## Zn2SeO3 [Pn-3m]
DFT-LDA results
remark: doubtful: the cell and its end members may not have kept one structure
mixing enthalpy with respect to Fm-3m ZnO2 and Fm-3m ZnSe2: 211.0 meV per atom